Task: estimate the r2SCAN meta-GGA result for the (0 1 0) face of Ca7Pd2Au2 intermetallic (space group Imm2) (15.2 Å film).
Answer: work function 3.06 eV

Task: estimate the HSE06 hybrid DFT result for the (11-20) face of CsScGeBr6 (space group P312) (7.0 Å film).
Answer: theoretical smallest direct gap 4.278 eV

Q: What does DFT-LDA give for a freestanding sheet of Ni2SnTe2 (nickel tin telluride) (space group P6_3/mmc) (3 layers)?
A: The theoretical band gap is 0.00 eV.

Task: estimate the DFT (PBEsol) result for Ba4SrCaO6 (space group C2/m).
Answer: energy of mixing from Sr5CaO6 and Ba5CaO6 in the C2/m structure 9.480 meV/atom

Task: estimate the r2SCAN+D3(BJ) result for the (0 1 0) face of ordered In0.2Ga0.6Al0.2Sb (space group Cm) (4.4 Å film).
Answer: electron affinity 3.78 eV

Q: What does DFT-LDA give for the (1 0 0) face of Nb2Ir2In intermetallic (space group P4/mbm) (3.8 Å film)?
A: The theoretical band gap is 0.00 eV.

Q: What does r2SCAN meta-GGA give for ZrCoPt2 intermetallic (space group I4/mmm)?
A: The lattice constant a is 3.949 Å and the lattice constant c is 7.977 Å.

Task: estimate the HSE06 hybrid DFT result for a neutral missing aluminum atom (4-fold site) in Sr2AuZn4Al3 intermetallic (space group P-4m2) (40-atom cell, from the pure elements) (remark: doubtful: it includes the strain energy of another functional's geometry).
Answer: defect formation energy 0.94 eV

Q: What does SevenNet-l3i5 (machine-learned potential) give for Ag2In3 (space group C2/m) (remark: doubtful: it relaxed to a cell whose proportions differ from the given one's by over 8%)?
A: The energy of formation is -0.01 eV per atom.

Task: estimate the WC result for CaAuIn intermetallic (space group Pnma).
Answer: density of states within about 0.4 eV of the Fermi level 0.453 states/eV per atom

Q: What does OFR2 give for a sheet of NbWMoSe6 (space group Cm) (1 layer)?
A: The density of states within about 0.2 eV of the Fermi level is 0.492 states/eV per atom.

Task: estimate the PET-OMAD-S (machine-learned potential) result for the (1 0 0) face of Y4ZnGa3 intermetallic (space group Imm2) (7.9 Å film).
Answer: surface energy 1.14 J/m²

Q: What does HISS give for the (0 1 0) face of Ti2V2C3 (titanium vanadium carbide) (space group C2/m) (7.5 Å film)?
A: The density of states within about 0.2 eV of the Fermi level is 0.276 states/eV per atom.

Q: What does B3LYP give for NaYP2O7 (space group P21)?
A: The theoretical widest gap near the Fermi level is 7.420 eV and the theoretical gap between filled and empty levels is 7.420 eV.

Q: What does r2SCAN-L give for a freestanding sheet of ordered In0.25Ga0.75Se (space group P2/m) (1 layer) (remark: doubtful)?
A: The electron affinity is 3.91 eV.

Task: estimate the MACE-MPA-0 (machine-learned potential) result for Sr2RhCoSi2 (strontium rhodium cobalt silicide) (space group P-4m2).
Answer: shear modulus (Hill average) 23.93 GPa, Young's modulus (Hill average) 59.71 GPa, elastic constant C11 106.5 GPa, elastic constant C12 27.52 GPa, elastic constant C13 28.48 GPa and elastic constant C33 33.21 GPa

Task: estimate the DFT (PBEsol) result for V2RhC (vanadium rhodium carbide) (space group P6_3/mmc).
Answer: elastic constant C33 484.0 GPa, elastic constant C44 88.99 GPa, Poisson's ratio (Hill average) 0.306, longitudinal speed of sound in a polycrystal 7.207 km/s, transverse speed of sound in a polycrystal 3.808 km/s and elastic Debye temperature 567.1 K

Task: estimate the SevenNet-0 (machine-learned potential) result for CaPbGeO4 (space group Fdd2).
Answer: energy of formation -2.02 eV per atom

Q: What does r2SCAN+rVV10 give for neutral hydrogen at an interstitial site in Pt4Si (platinum silicide) (space group P4/nmm) (40-atom cell)?
A: The density of states within about 0.4 eV of the Fermi level is 0.529 states/eV per atom.

Q: What does HISS give for the (010) surface of Cu2GeS2Se (space group Imm2) (16.8 Å film)?
A: The ionization potential is 5.55 eV.

Task: estimate the r2SCAN meta-GGA result for ZrTi3C3N (space group R3m).
Answer: density of states within about 0.4 eV of the Fermi level 0.188 states/eV per atom

Q: What does r2SCAN meta-GGA give for the (110) surface of CaY2Pd (space group P4/mmm) (10.0 Å film)?
A: The surface energy is 0.79 J/m².

Task: estimate the HSE06+D3(BJ) result for a neutral missing hydrogen atom in InHS (space group P-1) (24-atom cell, from the pure elements) (remark: doubtful: it includes the strain energy of another functional's geometry).
Answer: defect formation energy 2.27 eV

Q: What does HSE06 hybrid DFT give for substitutional lithium on the zinc site (next to 1 Pd and 2 Zn) in Ba3Pd2Zn4 intermetallic (space group C2/m) (1 in 12)?
A: The density of states within about 0.4 eV of the Fermi level is 0.534 states/eV per atom.